First-principles data

* ScVC₂ in P6₃/mmc: r2SCAN crystal density 4.69 g/cm^3, E_coh 6.63 eV atom⁻¹, electronic density of states at the Fermi level N(EF) 0.32 per eV per atom
* K2Na(BF4)3 in P21: r2SCAN+rVV10 net magnetic moment μ 0.00 Bohr magnetons per atom
* PdPtSeBr₂ in Cm: r2SCAN+rVV10 crystal density 7.42 g/cm^3, energy relative to competing phases 34 meV atom⁻¹, E_coh 3.61 eV atom⁻¹
* Tb2HgTl3 in Cmmm: r2SCAN (remark: 4f levels left out) calculated VBM–CBM gap 0.00 eV
* perovskite-type RbNbO₃ in Amm2: r2SCAN ΔHf -2.70 eV atom⁻¹
* SrS4 in C2: r2SCAN calculated VBM–CBM gap 0.99 eV
* Li₂CdF₄ in C2/m: r2SCAN, of the electrons alone, at long wavelengths refractive index (RI) 1.423, birefringence magnitude 0.068
* Ni₃SnN in Pm3̄m: r2SCAN net magnetic moment μ 0.00 Bohr magnetons per atom
* Ti₅OsSb in R3m: r2SCAN ΔHf -0.32 eV atom⁻¹
* Sr₂SiAs₂F₂ in P4̄m2: r2SCAN+rVV10 atomic volume 20.0 Å³/atom
* ScTcRu2 in Fm-3m: r2SCAN crystal density 9.42 g/cm^3, E_coh 5.83 eV atom⁻¹, electronic density of states at the Fermi level N(EF) 0.529 per eV per atom
* HgTiO3 in R-3c: r2SCAN+rVV10 m*_DOS,e 0.50 m_0, lightest principal electron mass 0.36 m_0, heaviest principal electron mass 1.19 m_0, energy of the next band above the CBM at the same k-point, relative to the CBM 0.55 eV, hole density-of-states effective mass 4.99 m_0, mh* along the lightest direction 2.43 m_0
* ThMn2B6 in Immm: PBEsol, at 300 K with vibrations V(300 K) from PBEsol including phonons 9.21 Å³/atom
* YGa₂Si₂ in P3̄m1: PBEsol ρ(300 K) for 8 nm × 8 nm wire 23.6 μΩ-cm
* La₂ZnO₄ in Cmce: r2SCAN calculated direct gap Eg^dir 2.05 eV
* CsRuHgAs in P4/nmm: PBEsol calculated VBM–CBM gap 0.00 eV